Calculated properties

[GGA-PBEsol] WMo6 [R-3]: electronic DOS in a window of about ±0.2 eV centered on the Fermi energy = 0.611 states/eV per atom